Crystal & System & Method & Remark & Result \\
\hline
amorphous multicomponent oxide with In, Ga and Zn cations in a mole ratio of 2:1:3 & O atom (of those within 4 Å) whose 1s level changes most at an O vacancy (charge +2) & HSE06 ΔSCF on r2SCAN geometries & not checked against measurements; a learned potential made the glass; some sites include a lasting rearrangement of the glass & 1σ spread of the O 1s core-level binding-energy shift over 30 sites 0.43 eV \\
amorphous multicomponent oxide with In, Ga and Zn cations in a mole ratio of 1:1:2 & O atom (of those within 4 Å) whose 1s level changes most at an O vacancy (charge +2) & r2SCAN ΔSCF & not checked against measurements; a learned potential made the glass; some sites aren't minima in HSE06; most sites include a lasting rearrangement of the glass & 1σ spread of the O 1s core-level binding-energy shift over 35 sites 0.48 eV \\
a-InZnO (In:Zn = 1:1) & hydroxyl's O at interstitial H (charge +1) & r2SCAN ΔSCF & a learned potential made the glass; some sites aren't minima in HSE06; some sites include a lasting rearrangement of the glass & 1σ spread of the O 1s core-level binding-energy shift over 28 sites 0.39 eV \\
amorphous In-Ga oxide (In:Ga = 2:1) & hydroxyl's O at interstitial H (charge +1) & r2SCAN ΔSCF & a learned potential made the glass; some sites include a lasting rearrangement of the glass & 1σ spread of the O 1s core-level binding-energy shift over 33 sites 0.32 eV \\